## Mg14CoBi (P-6m2, no. 187)
r2SCAN results
density of states at the Fermi level with spin-orbit coupling: 0.39 per eV per atom

## RbAu(SO4)2 (P-1, no. 2)
r2SCAN results
CBM effective mass: 20.00 m0

## Ni3Cu2Zn2 (C2/m, no. 12)
r2SCAN results
reflectance (λ = 450 nm): 56 %
reflectance (λ = 550 nm): 61 %
reflectance (λ = 633 nm): 64 %
reflectance (λ = 650 nm): 64 %

## LaNi3Ga4 (P4/mmm, no. 123)
r2SCAN results
ε_2 at 3 eV excluding the intraband (Drude) term: 12
ε_2 at 5 eV excluding the intraband (Drude) term: 6.3

## CaFe6As4 (P-6m2, no. 187)
r2SCAN results
plasma energy ħω_p: 1.40 eV
√⟨v_F²⟩: 1.61 ×10⁵ m/s
ρ_0 × λ: 42.4 ×10⁻¹⁶ Ω m²
smallest intraband plasma frequency: 0.91 eV
largest intraband plasma frequency: 2.05 eV
product of bulk resistivity and mean free path (ρ_0λ) along the optimal axis: 20.9 ×10⁻¹⁶ Ω m²

## Ir2Pt (I4/mmm, no. 139)
r2SCAN results
ε_1 at 633 nm: -27
imaginary part of the dielectric function at 633 nm: 31

## GdTmH2Cl4 (P-6m2, no. 187)
r2SCAN+rVV10 results
in-plane (ab) hole effective mass: 2.8 m0
hole effective mass along [001]: 2.2 m0

## Na2CuF4 (P21/c)
r2SCAN results
closest Cu–F contact distance: 1.88 Å
closest Na–F contact distance: 2.23 Å

## YAgIn (Pnma)
r2SCAN results
E_form: -0.50 eV atom⁻¹

## Sc2PdCu (P4/mmm, no. 123)
r2SCAN results
atomic volume: 17.4 Å^3/atom

## C16H18O2 (P2_1/c, no. 14)
r2SCAN+rVV10 results
average atomic basin volume of carbon from Bader analysis: 9.9 Å^3
average atomic basin volume of hydrogen from Bader analysis: 6.6 Å^3
average atomic basin volume of oxygen from Bader analysis: 14.0 Å^3

## CsHgRuCl6 (P312, no. 149)
r2SCAN+rVV10 results
closest Ru–Cl contact distance: 2.36 Å
closest Hg–Cl contact distance: 2.69 Å
closest Cs–Cl contact distance: 3.41 Å

## K2AgUCl8 (P2/m, no. 10)
r2SCAN+U results
electric field gradient V_zz at K: 1.48 ×10²¹ V/m²
η of the EFG at K: 0.31
K quadrupolar coupling magnitude: 2.16 MHz
highest NQR transition frequency for K: 1.10 MHz
electric field gradient V_zz at Ag: -18.2 ×10²¹ V/m²
η of the EFG at Ag: 0.08

## silver zinc pyrophosphate (Ag2ZnP2O7) (P4_2/mnm, no. 136)
r2SCAN results
density of states effective mass for electrons: 0.46 m0
CB effective density of states at 300 K: 7.7e+18 cm^-3
energy difference between the first and second conduction bands: 1.49 eV
hole effective mass: 25 m0
valence band DOS mass: 27 m0
valence-band effective DOS at 300 K: 3.6e+21 cm^-3

## Hf3RhPd2Al3 (P-62m, no. 189)
r2SCAN results
electric field gradient V_zz at Pd: 14.9 ×10²¹ V/m²
η of the EFG at Pd: 0.00
Pd quadrupolar coupling magnitude: 238 MHz
highest NQR transition frequency for Pd: 71.3 MHz
electric field gradient V_zz at Al: 0.53 ×10²¹ V/m²
η of the EFG at Al: 0.09

## Sr2MnO3F (P4/nmm)
r2SCAN+U results
closest Mn–O contact distance: 1.91 Å
closest Sr–O contact distance: 2.46 Å
closest Sr–F contact distance: 2.50 Å